| Compound | Symmetry | Case | Theory | Remark | Solute-vacancy binding energy (positive if they attract) [eV] |
|---|---|---|---|---|---|
| tungsten silicide | I4/mmm | vacancy-assisted iron migration, on W's site, paired with a vacancy of W | RPBE on r²SCAN geometries | not checked against measurements; may not be converged with the cell's size | 0.14 |
| gold dialuminide | Fm3̄m | vacancy-assisted lithium migration, on Al's site, paired with a vacancy of Al | r2SCAN meta-GGA | not checked against measurements | 0.15 |
| cobalt disilicide | Fm3̄m | vacancy-assisted nickel migration, starting from Ni on Si's site and a vacancy of Si, whose lowest pair has Ni moved to Co's site | PBEsol on r²SCAN geometries | not checked against measurements; the host rearranges differently round the pair and the lone vacancy | 0.42 |
| titanium disilicide | Cmcm | vacancy-assisted yttrium migration, on Ti's site, paired with a vacancy of Ti, axes a < c < b | PBEsol on r²SCAN geometries | not checked against measurements | 0.09 |
| RhSi | Pnma | Sb migration by the vacancy mechanism, on Si's site, paired with a vacancy of Si, axes b < a < c | optB86b-vdW on r²SCAN geometries | not checked against measurements | 0.38 |
| ruthenium monosilicide | Pm3̄m | vacancy-assisted zinc migration, on Si's site, paired with a vacancy of Si | PBEsol on r²SCAN geometries | not checked against measurements; may not be converged with the cell's size | -0.24 |
| rhodium aluminide | Pm3̄m | vacancy-assisted zinc migration, on Al's site, paired with a vacancy of Al | optB86b-vdW on r²SCAN geometries | not checked against measurements | -0.07 |
| molybdenum monophosphide | P6̄m2 | vacancy-assisted gold migration, on Mo's site, paired with a vacancy of Mo | r2SCAN meta-GGA | not checked against measurements; a structure wasn't relaxed in its final electronic state | 0.39 |
| TiC | Fm-3m | K migration by the vacancy mechanism, on Ti's site, paired with a vacancy of Ti | optB86b-vdW on r²SCAN geometries | not checked against measurements | 4.29 |
| divanadium nitride | P3̄1m | vacancy-assisted silver migration, on V's site, paired with a vacancy of V | optB86b-vdW on r²SCAN geometries | not checked against measurements | 0.56 |
| niobium disilicide | P6₂22 | vacancy-assisted platinum migration, on Si's site, paired with a vacancy of Si | optB86b-vdW on r²SCAN geometries | not checked against measurements | 0.32 |
| nickel monosilicide | Pnma | vacancy-assisted cadmium migration, on Si's site, paired with a vacancy of Si, axes b < a < c | r2SCAN meta-GGA | not checked against measurements | 0.05 |
| AlIr | Pm3̄m | vacancy-assisted vanadium migration, on Ir's site, paired with a vacancy of Ir | PBEsol on r²SCAN geometries | not checked against measurements | 0.04 |
| molybdenum monocarbide | P6̄m2 | vacancy-assisted calcium migration, on Mo's site, paired with a vacancy of Mo | r2SCAN meta-GGA | not checked against measurements; the host rearranges differently round the pair and the lone vacancy | 1.57 |
| tantalum(III) nitride | P6̄m2 | vacancy-assisted indium migration, on N's site, paired with a vacancy of N | optB86b-vdW on r²SCAN geometries | not checked against measurements; may not be converged with the cell's size; a structure wasn't relaxed in its final electronic state | 0.90 |
| tantalum diboride | P6/mmm | vacancy-assisted cadmium migration, on Ta's site, paired with a vacancy of Ta | r2SCAN meta-GGA | not checked against measurements; the ideal crystal is unstable in this method; a structure wasn't relaxed in its final electronic state | 0.05 |
| dipalladium silicide | P6̄2m | vacancy-assisted nickel migration, on Pd's site, paired with a vacancy of Pd | r2SCAN meta-GGA | not checked against measurements | 0.05 |
| platinum dialuminide | Fm3̄m | vacancy-assisted rhodium migration, on Al's site, paired with a vacancy of Al | r2SCAN meta-GGA | not checked against measurements | 1.02 |
| TaSi2 | P6222 | V migration by the vacancy mechanism, on Ta's site, paired with a vacancy of Ta | optB86b-vdW on r²SCAN geometries | not checked against measurements | 0.07 |
| Mo3Si | Pm-3n | Zr migration by the vacancy mechanism, on Mo's site, paired with a vacancy of Mo | optB86b-vdW on r²SCAN geometries | not checked against measurements | 0.57 |
| titanium | P6₃/mmc | vacancy-assisted nickel migration, on Ti's site, paired with a vacancy of Ti | PBEsol on r²SCAN geometries | not checked against measurements | 0.07 |
| OsAl | Pm-3m | Sc migration by the vacancy mechanism, starting from Sc on Os's site and a vacancy of Os, whose lowest pair has Sc moved to Al's site | optB86b-vdW on r²SCAN geometries | not checked against measurements; the host rearranges differently round the pair and the lone vacancy | 0.16 |
| trinickel silicide | Pm3̄m | vacancy-assisted tungsten migration, on Ni's site, paired with a vacancy of Ni | RPBE on r²SCAN geometries | not checked against measurements | 0.18 |